Simulation summary

tetragonal (P42/nmc) ZrO2 with Ba on 3.12% of the cation sites and compensating vacancies on 1.56% of the O sites, clamped to the polar phase's (111) plane at -3% biaxial strain, in its own lowest orientation, one quasi-random Zr31BaO63 cell | r2SCAN+rVV10 (remark: the tetragonal cell is distorted, and is tetragonal only on average) | mean Bader charge of Ba: 1.53 e | mean Bader charge of Zr: 2.68 e | mean Bader charge of O: -1.34 e